Computed values

r2SCAN+rVV10 predicts that O2/a-SiO2 with 4.1 surface Si-CH3 groups per nm² (coverage 0.69 per nm², reacted: CH3O2 (with CH3 from the surface, on Si)) (remark: not checked against measurements; one small patch, and a learned potential made the glass; other products may be lower) has a reactive chemisorption energy, gas-phase reference (negative = exothermic) of -1.64 eV.
rev-vdW-DF2//r2SCAN+rVV10 predicts that HfCp2Me2 adsorbed on Si(100)-(2×1), with one Cl on each dimer atom (coverage 0.85 per nm², reacted: split into HfC11H13Cl (with Cl from the surface, unbound) and CH3 (on Si), 1 Hf-C bond opened) (remark: not checked against measurements; other products may be lower) has a reactive chemisorption energy, gas-phase reference (negative = exothermic) of -1.84 eV.
rev-vdW-DF2//r2SCAN+rVV10 gives HF adsorbate on monoclinic HfO2(001) bearing 7.6 bridging F per nm² from fluorination (coverage 0.95 per nm², reacted: split into F (on Hf) and H (on O), 1 F-H bond opened) (remark: not checked against measurements; one of several forms of this termination; the surface is metastable, as it has a lower form) a reactive chemisorption energy, gas-phase reference (negative = exothermic) of -1.43 eV.